Computed values

- amorphous Al₀.₇₈Ca₀.₁₂Ge₀.₁O₁.₄₉: r²SCAN+rVV10 (remark: a learned potential made the glass) mass density 3.275 g/cm^3, Young's modulus of elasticity 129 GPa, average cation coordination number 4.81, mean bond length 1.911 Å, formation energy relative to the pure elements -3.07 eV/atom
- amorphous Sn₀.₅₄Zn₀.₂₆Mg₀.₂O₁.₅₄: r²SCAN with HSE06's shift (remark: a learned potential made the glass) RI at 633 nm 2.008
- Fe72Hf6B22 glass (at.%): r²SCAN (remark: a learned potential made the glass) mass density 8.092 g/cm^3, average coordination number 12.0, mean bond length 2.491 Å, formation energy relative to the pure elements -0.0227 eV/atom
- amorphous Hf₀.₅₂Al₀.₂₄Ti₀.₁₈Sr₀.₀₆O₁.₈₂: r²SCAN+rVV10 (remark: a learned potential made the glass) mass density 6.900 g/cm^3, Young's modulus of elasticity 132 GPa, average cation coordination number 5.90, mean bond length 2.067 Å, formation energy relative to the pure elements -3.53 eV/atom